At the HSE06 level, a (010)-oriented surface of Pd3Cu2In [Cmmm] (slab thickness = 12.3 Å) shows a density of states within about 0.2 eV of the Fermi energy of 0.226 states/eV per atom.

At the r2SCAN+SOC level, a (101)-oriented surface of Sr3Mg2 [P4/mmm] (slab thickness = 12.3 Å) (remark: doubtful) shows a density of states within about 0.2 eV of the Fermi energy of 0.923 states/eV per atom.

According to HSE06, a (101)-oriented surface of Y4ScAg5 [P4/mmm] (slab thickness = 10.3 Å) has a density of states within about 0.2 eV of the Fermi energy of 0.548 states/eV per atom.

At the PBEsol level, Mg4RhAu2Ag [R-3m] shows a density of states within about 0.2 eV of the Fermi energy of 0.332 states/eV per atom.

According to LDA, a (001)-oriented surface of WPd4 [I4/m] (slab thickness = 3.8 Å) has a density of states within about 0.2 eV of the Fermi energy of 1.056 states/eV per atom.

At the HSE06 level, a (11-20)-oriented surface of ZrNiCuAl [P-6m2] (slab thickness = 4.1 Å) shows a density of states within about 0.2 eV of the Fermi energy of 0.446 states/eV per atom.

At the r2SCAN level, a (100)-oriented surface of FeCoPt [Imm2] (slab thickness = 3.9 Å) shows a density of states within about 0.2 eV of the Fermi energy of 0.960 states/eV per atom, a near-EF spin polarization of -71.78 % and a largest on-site spin moment of 3.182 μ_B.

According to PBEsol, SrNiSi3 [I4mm] has a density of states within about 0.2 eV of the Fermi energy of 0.311 states/eV per atom.